Simulation summary

* bromellite (beryllium monoxide), tantalum interstitial: DD-RSH-CAM (remark: the guest may have taken a host atom's site) nearest-neighbor Ta-O distance (charge state +4) 1.86 Å, nearest-neighbor Ta-O distance (charge state +3) 1.90 Å, nearest-neighbor Ta-O distance (charge state +1) 1.98 Å
* orthorhombic lead(II) zirconate, tantalum interstitial: DD-RSH-CAM (remark: this charge state isn't settled) nearest-neighbor Ta-O distance (charge state +5) 1.87 Å, nearest-neighbor Ta-O distance (charge state +3) 1.89 Å, nearest-neighbor Ta-O distance (charge state +1) 1.90 Å, nearest-neighbor Ta-O distance (charge state -1) 1.92 Å, nearest-neighbor Ta-O distance (charge state -2) 2.01 Å